Calculations on a neutral magnesium vacancy (V_{Mg}) in a sheet of CdCl4Mg (24-atom cell) with HSE03 yield an electron affinity of 8.33 eV. Calculations on Al4GaIn5Sb10 [Pm, No. 6] with GGA-PBEsol yield a mean distance from Ga to its 4 nearest neighbours of 2.670 Å and a mean distance from In to its 4 nearest neighbours of 2.793 Å. With GGA-PBEsol, we obtain for Ga2AsCl [Pmn21] a lattice constant a of 3.945 Å, a lattice constant b of 5.708 Å, a lattice constant c of 9.238 Å, a density of 3.989 g/cm³, a mean distance to the nearest neighbour of 2.426 Å and a mean distance from Cl to its 3 nearest neighbours of 2.539 Å. With DFT-LDA, we obtain for the (101) surface of CeFe2Si2 [I4/mmm, No. 139] (10.9 Å film) (remark: doubtful) a mean distance to the nearest neighbour of 2.356 Å, a distance between the film's outermost nuclei of 9.966 Å and a shortest distance between two atoms of 2.173 Å. With GGA-PBE, we obtain for AlGaO3 [Cm, No. 8] a lattice constant a of 12.23 Å, a lattice constant b of 3.012 Å, a lattice constant c of 5.774 Å, a density of 4.654 g/cm³, a mean distance to the nearest neighbour of 1.843 Å and a β of the conventional cell of 103.7 °. Calculations on Al4BaCaGa4 [Cmmm, No. 65] with rSCAN yield a density of states within about 0.4 eV of the Fermi level of 0.273 states/eV per atom. Calculations on the (111) surface of L12 TiZn3 [Pm-3m, No. 221] (8.9 Å film) with PET-MAD-S 1.6 (machine-learned potential) yield a surface energy of 1.60 J/m2. With HSE06@PBE, we obtain for a neutral gallium antisite on the indium site (Ga_{In}) in hexagonal GaInO3 (30-atom cell) a calculated widest gap near the Fermi level of 3.051 eV and a calculated gap between filled and empty levels of 3.051 eV. Experiment gives undoped GaInO3 (β-Ga2O3 type, C2/m) a band gap of 3.3 eV (approximate). Calculations on ZrTiSi4 [Amm2] with AM05 yield a density of states within about 0.2 eV of the Fermi level of 0.231 states/eV per atom. With HSEsol, we obtain for the (100) surface of Ga5As2Sb3 [Imm2] (4.2 Å film) an electron affinity of 3.73 eV. Calculations on the (10-11) surface of Mo2N (dimolybdenum nitride) [R-3m, No. 166] (4.9 Å film) with DFT-LDA yield a mean distance to the nearest neighbour of 2.040 Å, a distance between the film's outermost nuclei of 3.070 Å and a shortest distance between two atoms of 2.015 Å. Calculations on the (010) surface of TaW [Cmmm, No. 65] (4.6 Å film) with GGA-PBE yield a density of states within about 0.2 eV of the Fermi level of 1.292 states/eV per atom.